Compound, Space group, System, Functional, Remark, Result
additional O atom in a-Ti35Si22N43, -, "in one cell, at the most stable site, with nearby atoms Si 1.66, Ti 2.04, Ti 2.12, Ti 2.20 Å away, without zero-point energy", RPBE on rescaled r²SCAN geometries, not checked against measurements; a learned potential made the glass, "solution energy Es per dissolved atom at the energetically preferred site, from O2 gas (spin S = 1) -3.55 eV"
Ge1 Hf1 Ni1, "Pnma, no. 62", "crystal structure from r2SCAN, cell edges b, a, c in order of increasing length", LAK + Boltzmann transport with a constant mean free path, the same calculation in r2SCAN missed its lab check; so anisotropic that a polycrystal's value can lie far from the mean, "ordinary low-field Hall coefficient RH for B ∥ a at 295 K (negative for electrons) -182 ×10⁻¹⁰ m³/C; normal Hall coefficient at 295 K (low field along b, negative for n-type conduction) 17.7 ×10⁻¹⁰ m³/C; ordinary weak-field Hall coefficient at 295 K with the field along the c axis (negative for electron-like carriers) 110 ×10⁻¹⁰ m³/C; orientation-averaged normal Hall coefficient at 295 K (low field, negative for n-type conduction) -18.1 ×10⁻¹⁰ m³/C"
Ga2O3 in the amorphous state, -, "O atom (bonded to 3 Ga; 2.76 Å from the defect) at an O vacancy holding one H (charge +1; as H on metal; the missing O was bonded to 3 Ga; nearest metals Ga at 1.7 Å, Ga at 2.0 Å, Ga at 2.0 Å, Ga at 2.9 Å and Ga at 3.1 Å)", r²SCAN, "not checked against measurements; a learned potential made the glass; without the cell's charged background, about 0.2 eV higher per unit of positive charge; with the core hole its sign may differ", O 1s XPS binding energy shift (initial-state approximation) referenced to the mean of all O sites in the defect-free film -0.40 eV; defect-induced initial-state shift in the O 1s binding energy of the same atom 0.12 eV
Mo(110) with one threefold-site O atom per two top-layer Mo atoms (2×1 periodicity), -, "O atom (bonded to C and Al, and to 2 Mo of the surface) of intact adsorbed AlMe2(OiPr), adsorption density 0.89 nm⁻²", r²SCAN ΔSCF on r²SCAN+rVV10 geometries, "its lab check passed, but had no case like this; at best metastable, as a reacted form is lower", "O 1s binding energy (referenced to the Fermi level, calibrated to one measured line) 531.70 eV"
the gas-phase reaction Si(CH3)3(N(CH3)2) + cyclo[NHSiH2NHSiH2] → Si(CH3)3(NHSiH2NHSiH2N(CH3)2), -, second reactant: a molecular model of a silazane ring of two Si; surface modeled: silicon nitride, ωB97M-V//ωB97X-D3(BJ), not checked against measurements; a structure keeps a stray imaginary mode, 298 K activation enthalpy for the singlet channel measured from the separated-reactant asymptote 41.6 kJ mol⁻¹
process BHFCl(g) + e⁻ → BFCl(g) + H⁺(g) + 2e⁻, -, -, CCSD(T)//ωB97X-D3(BJ), not checked against measurements, "Eth (thermochemical, 0 K) 18.13 eV"
gas-phase ligand exchange between SiH2I2 and Zn(C2H5)2 to form SiHI2CH2CH3 and ZnH(C2H5), -, -, transition-state theory with Eckart tunneling on ωB97M-V//ωB97X-D3(BJ), not checked against measurements, "log₁₀ reaction probability per collision (100 °C, high-pressure limit) -22.1; log₁₀ reaction probability per collision (200 °C, high-pressure limit) -18.7; log₁₀ reaction probability per collision (300 °C, high-pressure limit) -16.5; log₁₀ reaction probability per collision (400 °C, high-pressure limit) -14.9"
SiN(C(CH3)(NCH3))(CH3) adsorbed on the Co(0001) surface, -, -, r²SCAN+rVV10//rev-vdW-DF2, the same calculation in rev-vdW-DF2 missed its lab check, ΔEf [CH4(g)/NH3(g)/SiH4(g)/H2(g) reference] 3.06 eV